Simulation summary

1. LiAg in R-3m: GGA-PBEsol intrinsic resistivity at 300 K 5.5 μΩ·cm
2. SrAs3 in C2/m: N12 heat of formation -0.49 eV per atom
3. CdZn2HgSeTe3 in Cm: DFT-LDA lowest zone-centre optic mode frequency (negative when imaginary) 28.51 1/cm
4. Li2RaGeSe4 in I-42m, (001) plane strained biaxially by +0.8%: GGA-PBEsol E_strained − E_unstrained 0.694 meV atom⁻¹, avg. in-plane stress (+ = tension) 0.530 GPa
5. HfIr in P4/mmm: r2SCAN meta-GGA calculated bandgap energy 0.00 eV
6. Cu2HgGeS2Te2 in Fmm2: PBEsol+D3(BJ) heat of formation -0.15 eV per atom
7. LiGaS2 in I-42d: rev-vdW-DF2 lowest zone-centre optic mode frequency (negative when imaginary) 100.2 1/cm
8. LiAgAl2Te2Se2 in C2: HSE06 hybrid DFT calculated bandgap energy 2.27 eV